Simulation summary

[PBEsol on r2SCAN geometries] Ta2N [P-31m], dissolved Pt, rich limits set by the pure elements or spontaneous vacancies, ignoring other compounds (remark: not checked against measurements): equilibrium activation energy of diffusion as an interstitial, from its most stable site (Ta-rich) = 4.96 eV, equilibrium activation energy of diffusion as an interstitial, from its most stable site (N-rich) = 6.55 eV
[DFT (r2SCAN)] VN [P-6m2], dissolved Ir, rich limits set by the pure elements or spontaneous vacancies, ignoring other compounds (remark: not checked against measurements; this route is in doubt): equilibrium activation energy of diffusion as an interstitial, from its most stable site (V-rich) = 9.15 eV, equilibrium activation energy of diffusion as an interstitial, from its most stable site (N-rich) = 11.86 eV
[RPBE on r2SCAN geometries] WN [Pm-3m], dissolved Cr, rich limits set by the pure elements or spontaneous vacancies, ignoring other compounds (remark: not checked against measurements): equilibrium activation energy of diffusion as an interstitial, from its most stable site (W-rich) = 5.71 eV, equilibrium activation energy of diffusion as an interstitial, from its most stable site (N-rich) = 5.71 eV
[optB86b-vdW on r2SCAN geometries] trimolybdenum silicide [Pm-3n, No. 223], Cr solute, rich limits set by the pure elements or spontaneous vacancies, ignoring other compounds (remark: not checked against measurements): equilibrium activation energy of diffusion as an interstitial, from its most stable site (Mo-rich) = 6.17 eV, equilibrium activation energy of diffusion as an interstitial, from its most stable site (Si-rich) = 6.57 eV
[DFT (r2SCAN)] niobium disilicide [P6_222, No. 180], Ni solute, rich limits set by the pure elements or spontaneous vacancies, ignoring other compounds (remark: not checked against measurements): equilibrium activation energy of diffusion as an interstitial, from its most stable site (Nb-rich) = 2.89 eV, equilibrium activation energy of diffusion as an interstitial, from its most stable site (Si-rich) = 2.24 eV
[PBEsol on r2SCAN geometries] zirconium(IV) carbide [Fm-3m, No. 225], Re solute, rich limits set by the pure elements or spontaneous vacancies, ignoring other compounds (remark: not checked against measurements): equilibrium activation energy of diffusion as an interstitial, from its most stable site (Zr-rich) = 7.28 eV, equilibrium activation energy of diffusion as an interstitial, from its most stable site (C-rich) = 8.25 eV
[RPBE on r2SCAN geometries] Ta4N5 (tantalum nitride) [I4/m, No. 87], Au solute, rich limits set by the pure elements or spontaneous vacancies, ignoring other compounds (remark: not checked against measurements; a lower, disordered structure isn't counted; this route is in doubt): equilibrium activation energy of diffusion as an interstitial, from its most stable site (Ta-rich) = 6.73 eV, equilibrium activation energy of diffusion as an interstitial, from its most stable site (N-rich) = 5.62 eV
[RPBE on r2SCAN geometries] molybdenum hemicarbide [Pbcn, No. 60], Ga solute, rich limits set by the pure elements or spontaneous vacancies, ignoring other compounds (remark: not checked against measurements): equilibrium activation energy of diffusion as an interstitial, from its most stable site (Mo-rich) = 4.09 eV, equilibrium activation energy of diffusion as an interstitial, from its most stable site (C-rich) = 4.36 eV
[PBEsol on r2SCAN geometries] titanium monosilicide [Pnma, No. 62], Ta solute, rich limits set by the pure elements or spontaneous vacancies, ignoring other compounds (remark: not checked against measurements): equilibrium activation energy of diffusion as an interstitial, from its most stable site (Ti-rich) = 6.60 eV, equilibrium activation energy of diffusion as an interstitial, from its most stable site (Si-rich) = 8.30 eV
[RPBE on r2SCAN geometries] divanadium nitride [P-31m, No. 162], Pd solute, rich limits set by the pure elements or spontaneous vacancies, ignoring other compounds (remark: not checked against measurements): equilibrium activation energy of diffusion as an interstitial, from its most stable site (V-rich) = 3.96 eV, equilibrium activation energy of diffusion as an interstitial, from its most stable site (N-rich) = 5.23 eV
[DFT (r2SCAN)] HfC [Fm-3m], dissolved Fe, rich limits set by the pure elements or spontaneous vacancies, ignoring other compounds (remark: not checked against measurements): equilibrium activation energy of diffusion as an interstitial, from its most stable site (Hf-rich) = 3.14 eV, equilibrium activation energy of diffusion as an interstitial, from its most stable site (C-rich) = 4.59 eV
[RPBE on r2SCAN geometries] nickel disilicide [Fm-3m, No. 225], Sn solute, rich limits set by the pure elements or spontaneous vacancies, ignoring other compounds (remark: not checked against measurements): equilibrium activation energy of diffusion as an interstitial, from its most stable site (Ni-rich) = 5.73 eV, equilibrium activation energy of diffusion as an interstitial, from its most stable site (Si-rich) = 5.26 eV
[DFT (r2SCAN)] Ta2C [P-3m1], dissolved Be, rich limits set by the pure elements or spontaneous vacancies, ignoring other compounds (remark: not checked against measurements): equilibrium activation energy of diffusion as an interstitial, from its most stable site (Ta-rich) = 4.00 eV, equilibrium activation energy of diffusion as an interstitial, from its most stable site (C-rich) = 3.30 eV
[RPBE on r2SCAN geometries] pentatitanium trisilicide [P6_3/mcm, No. 193], Mg solute, rich limits set by the pure elements or spontaneous vacancies, ignoring other compounds (remark: not checked against measurements): equilibrium activation energy of diffusion as an interstitial, from its most stable site (Ti-rich) = 2.39 eV, equilibrium activation energy of diffusion as an interstitial, from its most stable site (Si-rich) = 3.59 eV